Calculated properties

compound; space group; system; method; remark; result
diamond cubic Si; Fd-3m; Fe on Si's site, net spin 4 μB at charge 0 and 5 μB at charge -1; HISS; "the spin is unsure; such barriers missed their lab check, and real ones can be far lower"; "ΔEb for e⁻ capture (Marcus), initial charge state 0 2.18 eV; Marcus barrier for hole capture in charge state -1 0.53 eV"
monoclinic HfO₂; -; point defect Irᵢ, net magnetization 1 μB (q = 0), 0 μB (q = -1), metastable geometry for q = -1; r²SCAN; "one charge is never the lowest (negative U); such barriers missed their lab check, and real ones can be far lower"; ΔEb for e⁻ capture (Marcus), initial charge state 0 0.01 eV